Computed values

compound  space group  system  theory  remark  conduction band minimum below the vacuum level [eV]
SnGeSSe3  No. 8  2D form, 4L  r2SCAN+D3(BJ)  doubtful  5.89
MgZn2Te3  No. 44  (100) face, slab thickness = 4.4 Å  LDA  -  3.30
Mo2S3Te  No. 8  2D form, 2L  PBE+D3(BJ)  -  4.03
Na2ThF6  No. 189  (10-10) face, slab thickness = 20.7 Å  PBEsol  -  1.33